amorphous InZnO_x (In/Zn = 1/1), In atom (bonded to 5 O at 2.05 to 2.17 Å), pristine structure from quench run 2 by r2SCAN (remark: such values missed their lab check, which had only other elements; a learned potential made the glass) → ¹¹⁵In quadrupole coupling C_Q (eQV_zz/h) 176 MHz, EFG asymmetry parameter η 0.16
a-In–Ga–Zn–O with cation ratio In:Ga:Zn = 10:1:1, In atom (with a share of the trapped electrons; neighbours O at 2.08, 2.13, 2.20 and 2.24 Å; nearest metal Zn at 2.85 Å; 2.09 Å from the defect) at an O vacancy (charge 0; the missing O was bonded to 3 In; nearest metals In at 2.0 Å, In at 2.1 Å, In at 2.3 Å, In at 2.9 Å and Zn at 3.2 Å) by HSE06 on r2SCAN geometries (remark: such values missed their lab check, which had only other elements; a learned potential made the glass; it may ionize in a larger cell) → ¹¹⁵In quadrupole coupling C_Q (eQV_zz/h) -100 MHz, EFG asymmetry parameter η 0.46
a-In–Ga–Zn–O with cation ratio In:Ga:Zn = 2:1:1, In atom (bonded to 6 O; 3.99 Å from the defect) at an O vacancy holding two H (charge +2; as one H on metal and a hydroxyl; the missing O was bonded to 2 In and 2 Zn; nearest metals Zn at 1.9 Å, In at 2.2 Å, In at 2.2 Å, Zn at 2.6 Å and Zn at 3.5 Å) by r2SCAN (remark: such values missed their lab check, which had only other elements; a learned potential made the glass) → ¹¹⁵In quadrupole coupling C_Q (eQV_zz/h) 235 MHz, EFG asymmetry parameter η 0.79
amorphous InGaZnO4 generated with a cooling rate of 3 K/ps, In atom (bonded to 6 O; 3.40 Å from the defect) at an O vacancy holding two H (charge +2; as one H on metal and a hydroxyl; the missing O was bonded to 3 Ga; nearest metals Ga at 1.6 Å, Ga at 2.1 Å, Ga at 2.7 Å, Ga at 2.9 Å and In at 3.4 Å) by HSE06 on r2SCAN geometries (remark: such values missed their lab check, which had only other elements; a learned potential made the glass; includes a lasting rearrangement of the glass) → ¹¹⁵In quadrupole coupling C_Q (eQV_zz/h) -176 MHz
amorphous In-Ga-Zn oxide (In:Ga:Zn = 3:1:1), In atom (bonded to 6 O; 3.90 Å from the defect) at interstitial H (charge +1; as a hydroxyl; nearest metals In at 2.5 Å, Ga at 2.6 Å, In at 2.7 Å, In at 2.7 Å and In at 2.8 Å) by LAK on r2SCAN geometries (remark: such values missed their lab check, which had only other elements; a learned potential made the glass) → ¹¹⁵In quadrupole coupling C_Q (eQV_zz/h) 180 MHz
a-In–Ga–Zn–O with cation ratio In:Ga:Zn = 1:3:2, In atom (bonded to 5 O; to 6 O without the defect; 2.53 Å from the defect) at an O vacancy (charge +2; the missing O was bonded to 1 In, 1 Ga and 1 Zn; nearest metals Zn at 2.4 Å, In at 2.5 Å, Ga at 2.8 Å, Zn at 3.1 Å and Zn at 3.3 Å) by HSE06 on r2SCAN geometries (remark: such values missed their lab check, which had only other elements; a learned potential made the glass; the sign means little, as η is near 1) → ¹¹⁵In quadrupole coupling C_Q (eQV_zz/h) 145 MHz
In2O3 (amorphous), In atom (bonded to 6 O; 3.75 Å from the defect) at an O vacancy (charge 0; the missing O was bonded to 4 In; nearest metals In at 1.8 Å, In at 2.2 Å, In at 2.9 Å, In at 3.0 Å and In at 3.1 Å) by r2SCAN (remark: such values missed their lab check, which had only other elements; a learned potential made the glass; it may ionize in a larger cell; includes a lasting rearrangement of the glass) → ¹¹⁵In quadrupole coupling C_Q (eQV_zz/h) -158 MHz, EFG asymmetry parameter η 0.61
a-In–Ga–Zn–O with cation ratio In:Ga:Zn = 3:1:2, In atom (bonded to 6 O at 2.05 to 2.48 Å), pristine structure from quench run 5 by r2SCAN (remark: such values missed their lab check, which had only other elements; a learned potential made the glass) → ¹¹⁵In quadrupole coupling C_Q (eQV_zz/h) -283 MHz, EFG asymmetry parameter η 0.76
a-In–Ga–Zn–O with cation ratio In:Ga:Zn = 5:1:3, In atom (bonded to 5 O and 1 H; to 5 O without the defect; 1.93 Å from the defect) at an O vacancy holding one H (charge +1; as H on metal; the missing O was bonded to 3 In and 1 Zn; nearest metals Zn at 1.6 Å, In at 2.1 Å, In at 2.6 Å, Zn at 3.0 Å and In at 3.0 Å) by HSE06 on r2SCAN geometries (remark: such values missed their lab check, which had only other elements; a learned potential made the glass) → ¹¹⁵In quadrupole coupling C_Q (eQV_zz/h) 129 MHz
amorphous InZnO_x (In/Zn = 2/1), In atom (bonded to 6 O at 2.16 to 2.37 Å), pristine structure from quench run 1 by r2SCAN with semicore states (remark: such values missed their lab check, which had only other elements; a learned potential made the glass) → ¹¹⁵In quadrupole coupling C_Q (eQV_zz/h) 196 MHz
a-In–Ga–Zn–O with cation ratio In:Ga:Zn = 2:1:2, In atom (bonded to 6 O; 2.78 Å from the defect) at an O vacancy holding one H (charge -1; as H on metal; the missing O was bonded to 3 In and 1 Ga; nearest metals Ga at 1.6 Å, In at 2.2 Å, In at 2.4 Å, In at 2.5 Å and Ga at 3.4 Å) by r2SCAN (remark: such values missed their lab check, which had only other elements; a learned potential made the glass; it may ionize in a larger cell; metals trap two of the electrons, and in HSE06 such forms are almost never as stable as charge +1; includes a lasting rearrangement of the glass) → ¹¹⁵In quadrupole coupling C_Q (eQV_zz/h) -209 MHz, EFG asymmetry parameter η 0.67
a-In–Ga–Zn–O with cation ratio In:Ga:Zn = 4:2:3, In atom (bonded to 6 O at 2.09 to 2.23 Å), pristine structure from quench run 5 by r2SCAN (remark: such values missed their lab check, which had only other elements; a learned potential made the glass) → ¹¹⁵In quadrupole coupling C_Q (eQV_zz/h) -175 MHz, EFG asymmetry parameter η 0.12
amorphous InGaO_x (In/Ga = 3/1), In atom (bonded to 5 O; 2.65 Å from the defect) at interstitial H (charge -1; as a hydroxyl; nearest metals In at 2.6 Å, In at 2.6 Å, In at 3.2 Å, Ga at 3.2 Å and In at 3.3 Å) by HSE06 on r2SCAN geometries (remark: such values missed their lab check, which had only other elements; a learned potential made the glass; it may ionize in a larger cell; metals trap two of the electrons, and in HSE06 such forms are almost never as stable as charge +1) → ¹¹⁵In quadrupole coupling C_Q (eQV_zz/h) 181 MHz
amorphous InZnO_x (In/Zn = 1/5), In atom (bonded to 5 O; 3.55 Å from the defect) at an O vacancy holding two H (charge 0; as two H on metals; the missing O was bonded to 3 In; nearest metals In at 2.0 Å, In at 2.3 Å, In at 2.8 Å, Zn at 3.5 Å and Zn at 3.6 Å) by HSE06 on r2SCAN geometries (remark: such values missed their lab check, which had only other elements; a learned potential made the glass) → ¹¹⁵In quadrupole coupling C_Q (eQV_zz/h) 245 MHz
amorphous In-Ga oxide (In:Ga = 2:1), In atom (bonded to 6 O; 3.03 Å from the defect) at interstitial H (charge +1; as a hydroxyl; nearest metals In at 2.4 Å, In at 2.6 Å, In at 2.7 Å, In at 2.7 Å and Ga at 2.9 Å) by r2SCAN (remark: such values missed their lab check, which had only other elements; a learned potential made the glass) → ¹¹⁵In quadrupole coupling C_Q (eQV_zz/h) -211 MHz, EFG asymmetry parameter η 0.10
amorphous InGaO_x (In/Ga = 1/1), In atom (bonded to 5 O and 1 H; to 5 O without the defect; 1.99 Å from the defect) at an O vacancy holding one H (charge +1; as H on metal; the missing O was bonded to 3 In; nearest metals In at 2.0 Å, In at 2.2 Å, In at 2.5 Å, Ga at 3.4 Å and In at 3.4 Å) by LAK on r2SCAN geometries (remark: such values missed their lab check, which had only other elements; a learned potential made the glass) → ¹¹⁵In quadrupole coupling C_Q (eQV_zz/h) -351 MHz